{"formula": "clean (110) surface of molybdenum", "case": "surface Mo atom (bonded to 10 Mo, and to S of the adsorbate; level with the adsorbate-free surface's top heavy atom) beside reacted SF4 (split into S (on Mo) and 4 × F (on Mo)), surface concentration Γ = 0.89 nm⁻²", "xc": "r²SCAN ΔSCF on r²SCAN+rVV10 geometries", "remark": "its lab check passed, but had no case like this; other products may be lower", "core-level Mo 3d5/2 binding energy (from the Fermi level, calibrated to one measured line) [eV]": 227.78, "core-level Mo 3d5/2 binding-energy shift (relative to the substrate's own line) [eV]": -0.11, "initial-state part of the Mo 3d5/2 shift (relative to the substrate's own line) [eV]": -0.03, "final-state (screening) part of the Mo 3d5/2 shift (relative to the substrate's own line) [eV]": -0.08}